Formula, Space group, System, Functional, Result
thiogallate-type cadmium thioaluminate, -, +1.2% biaxial strain in the (110) plane, PET-MAD-S 1.6 (machine-learned potential), energy relative to the unstrained structure 1.885 meV atom⁻¹; mean in-plane normal stress in the tension-positive convention 1.066 GPa
Cs3CuO, P63/mmc, -0.5% uniaxial strain along [1-100], DFT (PBEsol), energy relative to the unstrained structure 0.025 meV atom⁻¹
ZrSi₂O₆, "C222, #21", +2.4% biaxial strain in the (001) plane, DFT (LDA), energy relative to the unstrained structure 5.477 meV atom⁻¹; mean in-plane normal stress in the tension-positive convention 2.281 GPa
Sc₂RuBiO₆, "R3, #146", +1.5% biaxial strain in the (0001) plane, MACE-MPA-0 (machine-learned potential), energy relative to the unstrained structure 3.274 meV atom⁻¹; mean in-plane normal stress in the tension-positive convention 2.719 GPa